DFT results

| formula | space group | functional | result |
|---|---|---|---|
| monoclinic RbBa2PO3NF | P2_1/c | r2SCAN | total magnetic moment per atom 0.00 μB per atom |
| CuAl2-type iron distannide | - | r2SCAN | bulk modulus 82 GPa |